Computed values

* TiMoS4 [P-6m2]: GFN1-xTB (tight binding) (remark: doubtful: it relaxed to a cell whose proportions differ from the given one's by over 8%) elastic stiffness coefficient c$_{33}$ 80.05 GPa, elastic stiffness coefficient c$_{44}$ 3.78 GPa, ν$_{VRH}$ 0.345
* yttrium indium nitride (Y$_{2}$InN$_{3}$) [P-3m1]: r²SCAN K$_{0}$ 172 GPa
* Pd$_{4}$In intermetallic [P-6m2]: PBEsol volume 15.8 Å³ per atom
* niobium titanium oxide (NbTi$_{3}$O$_{8}$) [P2/m]: r²SCAN shortest Nb–X distance (X any atom) 1.998 angstrom
* SrHoNiAs2 [Cmc21]: PBE formation energy per atom -1.02 eV atom⁻¹
* BaCaZr2O6 [P4/mmm]: PBEsol calculated band-gap energy 3.19 eV
* BaHfNi$_{4}$Al$_{6}$ intermetallic [P6/mmm], +1.2% biaxial strain in the (0001) plane: PBEsol volume 16.2 Å³ per atom
* half-Heusler BiNiLu [F-43m], -0.5% biaxial strain in the (001) plane: HSE06 calculated direct band gap 1.032 eV